Calculations on rhombohedral Na₃EuF₆ in R3̄, No. 148 with HSE06 yield a theoretical least direct gap of 5.23 eV.

With GW (G0W0@r²SCAN), we obtain for tetragonal Ca₂MnO₄ in I4/mmm, No. 139 a theoretical least direct gap of 2.83 eV, a theoretical band gap with spin-orbit coupling of 2.81 eV, a quasiparticle weight at valence top of 0.71 and a quasiparticle weight at conduction bottom of 0.71.

Calculations on orthorhombic Ba₃TiAs₄ in Pnma, No. 62 with HSE06 yield a theoretical least direct gap of 1.03 eV and a theoretical band gap with spin-orbit coupling of 1.01 eV.

With HSE06, we obtain for triclinic C₄H₄N₄O₈ in P1̄, No. 2 a theoretical least direct gap of 5.29 eV and a theoretical band gap with spin-orbit coupling of 5.26 eV.

Calculations on SrEuO(BO3) in Pnma with HSE06 yield a theoretical least direct gap of 3.58 eV.

With r²SCAN+rVV10, we obtain for monoclinic PoBr in C2/m, No. 12 a theoretical least direct gap of 0.78 eV and a theoretical band gap with spin-orbit coupling of 0.47 eV.

Calculations on monoclinic Rb₃LaPm₂O₆ in C2/m, No. 12 with HSE06 (remark: 4f levels left out) yield a theoretical least direct gap of 4.91 eV.

With HSE06, we obtain for RbNbS3 in Cmc21 a theoretical least direct gap of 1.30 eV and a theoretical band gap with spin-orbit coupling of 1.30 eV.

Calculations on orthorhombic VF₅ in P2₁2₁2₁, No. 19 with r²SCAN+rVV10 yield a theoretical least direct gap of 3.46 eV.

Calculations on monoclinic KNa₃WO₅ in C2/m, No. 12 with HSE06 yield a theoretical least direct gap of 5.39 eV, a theoretical band gap with spin-orbit coupling of 5.30 eV and a theoretical least direct gap with spin-orbit coupling of 5.32 eV.

With r2SCAN, we obtain for triclinic BaAgF₆ in P1̄, No. 2 a theoretical least direct gap of 0.79 eV.

Calculations on monoclinic Fe₃O₄F₂ in C2/m, No. 12 with HSE06 yield a theoretical least direct gap of 1.54 eV.